Calculated properties

Crystal & Case & Method & Largest lasting moment of a d shell in the paramagnet [μB] & Largest instantaneous moment of a d shell [μB] \\
\hline
TiNiSi-type MnCoSi & +2% uniaxial strain along [010], other dimensions held & PBEsol+DMFT & 3.039 & 3.304 \\